First-principles data

Within r²SCAN with HSE06 band edges, Li on Sr's site in SrCa5S6 (C2/m) is found to have a number of unpaired electrons in the +1 charge state of 0.00, a number of unpaired electrons in the 0 charge state of 1 and a number of unpaired electrons in the -1 charge state of 0.00.